Simulation summary

crystal; space group; case; method; remark; result
VRu2Si; #123; Mo(V) center, 1 in 8; r²SCAN; doubtful; substitution energy 1.88 eV
LaTlSeTe; #160; (11-20) surface, 8.9 Å film; GW (G0W0@r²SCAN); -; theoretical band gap 3.15 eV
ScSbS2; #15; -; PET-OMAD-S (machine-learned potential); -; bulk modulus 61 GPa
FeCd6; Cmcm; -; WC; -; "density of states within about 0.4 eV of the Fermi level 0.615 states/eV per atom; spin polarisation near the Fermi level -50.29 %; largest spin moment on one atom 2.292 μB"